{"compound": "CdSe", "space_group": "R3m, no. 160", "system": "neutral Li in an interstitial position, 24-atom cell, Se-rich", "method": "MACE-MPA-0+D3(BJ) (machine-learned potential)", "formation energy E_f [eV]": -0.54}
{"compound": "LaZrPd6", "space_group": "P4/mmm, no. 123", "system": "neutral missing Pd atom (next to 4 La and 8 Pd), 32-atom cell, from the pure elements", "method": "r²SCAN+SOC", "remark": "doubtful: it includes the strain energy of another functional's geometry", "formation energy E_f [eV]": 1.30}